| Formula | Space group | Case | Theory | Result |
|---|---|---|---|---|
| Hf₂MgO₅ | Cmcm | -2.4% [010] uniaxial strain, lateral dimensions fixed | r²SCAN | mean distance to the nearest neighbour 1.991 Å; shortest distance from Hf to its first shell of neighbours 1.946 Å; longest distance from Hf to its first shell of neighbours 2.216 Å |
| WTaCN | Pmm2 | - | SevenNet-0 (machine-learned potential) | volume 11 Å³ per atom |